Calculated properties

With LDA, we obtain for Y2CoIr2Au in C2/m (remark: doubtful: it includes the strain energy of another functional's geometry) a heat of formation of -0.59 eV per atom.
Calculations on Ga5As2Sb3 in R-3m with r²SCAN yield a heat of formation of 0.02 eV per atom.
With r²SCAN, we obtain for Mg9Te2SeC9 in P-62m a heat of formation of -0.06 eV per atom.
Calculations on HfAlN in P4/nmm with HSE06 yield a heat of formation of -1.01 eV per atom.
With PBEsol, we obtain for ZnCu3O4 in Pm-3n a heat of formation of -0.73 eV per atom.
Calculations on BaNiPb2 in Cmcm with LDA yield a heat of formation of -0.35 eV per atom.
With SevenNet-l3i5 (machine-learned potential), we obtain for cubic BaTiO3 in Pm-3m a heat of formation of -3.08 eV per atom. As measured, BaTiO3 (P4mm) has a formation enthalpy of -1659.8 kJ/mol (298 K).
Calculations on LaYRe2CSi2 in Cm with PET-OMat-S (machine-learned potential) yield a heat of formation of -0.60 eV per atom.